First-principles data

| Crystal | Space group | Method | Bare Drude plasma energy [eV] | Smallest principal Drude plasma energy ħω_p [eV] | ħω of the lowest plasmon [eV] | Solar energy absorption of an opaque layer [%] | Luminous transmittance of a 10 nm thick film [%] | Width of the hyperbolic frequency range [eV] |
|---|---|---|---|---|---|---|---|---|
| tetragonal NbNiRu2 | P4/mmm, #123 | r2SCAN | 6.18 | 5.78 | 10.05 | 33 | 8 | 0.00 |